Simulation summary

Task: estimate the r²SCAN result for SrTiSiO5 in No. 15.
Answer: DOS effective mass m_d* of the conduction band 6.2 mₑ, effective density of states in the conduction band at 300 K 3.8e+20 cm⁻³, CB1–CB2 separation 0.05 eV, m_h* 2.8 mₑ, hole density-of-states effective mass 4.7 mₑ and valence-band effective DOS at 300 K 2.5e+20 cm⁻³

Q: What does r²SCAN+rVV10 give for RbAgPaTe3 in No. 11?
A: The DOS effective mass m_d* of the conduction band is 9.5 mₑ, the effective density of states in the conduction band at 300 K is 7.3e+20 cm⁻³, the separation between the lowest conduction band and the next one of the same spin is 0.03 eV, the hole density-of-states effective mass is 17 mₑ, the valence-band effective DOS at 300 K is 1.8e+21 cm⁻³ and the VB1–VB2 splitting in the spin channel of the VBM is 0.03 eV.